First-principles data

Formula, Space group, Case, Functional, ΔE vs. the undeformed cell [meV per atom], Uniaxial stress σ (positive in tension) [GPa]
tetragonal Ba6SiGeO2, No. 121, -3% uniaxial strain along [110], PET-OMat-S (machine-learned potential), 4.493, -1.551